CaLaO(BO3) (space group P-6m2) | r2SCAN meta-GGA | E_f: -3.12 eV per atom
Li₃NbO₄ (space group Pmmn, No. 59) | HSE06 hybrid DFT | E_f: -2.51 eV per atom